As2TeSe2 (space group #14), (010) surface plane by RPBE => adsorption energy of C by RPBE 3.73 eV
Ni(NO3)2·2H2O (space group #14), (011) surface plane by r2SCAN+U+rVV10 => surface energy 0.4 J/m²